{"formula": "wurtzite aluminum nitride", "sg": "P63mc, hexagonal", "case": "Cr(Al) center, charge -1, spin 2, about C3v symmetry, nucleus: Al with 4 N at 1.88 to 1.90 Å, 5.36 Å from the atom with the most spin, mean of 6 alike", "xc": "r²SCAN on HSE06 geometries", "remark": "the isotropic part lacks core polarization", "isotropic ²⁷Al hyperfine coupling a [MHz]": 0.47, "axial ²⁷Al hyperfine coupling b (A∥ = a + 2b) [MHz]": 0.14}
{"formula": "CH4/GaN(10-10)-(OH,H) with one OH on every top Ga and one H on every top N", "case": "intact molecule, surface coverage 1.01 nm^-2", "xc": "ωB97M-V//r²SCAN+rVV10", "remark": "not checked against measurements", "adsorption energy (negative if bound) [eV]": -0.20}
{"formula": "H interstitial near the interface of pseudomorphic In0.5Ga0.5As with InP(001)", "case": "7.0 Å from interface 1 on the InP side, binds 1 P when charged +1 and 1 In when charged -1", "xc": "HSE06", "remark": "one site in one model; one charge is only metastable; its depth differs with its charge; this method missed its lab check; includes rebonding", "vertical level above valence band of In0.5Ga0.5As (charge 0 to +1) [eV]": 0.43, "relaxation energy after the vertical transition (charge 0 to +1) [eV]": 0.72, "mass-weighted displacement ΔQ between the charge states (+1/0) [amu^½ Å]": 7.8}
{"formula": "Te-site-doped 2H-MoTe2 (P63/mmc) with an atomic ratio I/(Te + I) of 2.08% (5.4×10²⁰ cm⁻³)", "case": "layered crystal in bulk form, neutral dopant superlattice, r2SCAN+rVV10 cell parameters of the undoped host, SOC excluded", "xc": "LAK on r²SCAN+rVV10 geometries", "remark": "the same calculation in HSE06 missed its lab check", "optical effective mass along c (undoped host with as many electrons in rigid bands) [m_e]": 0.589, "optical effective mass perpendicular to c (undoped host with as many electrons in rigid bands) [m_e]": 0.611}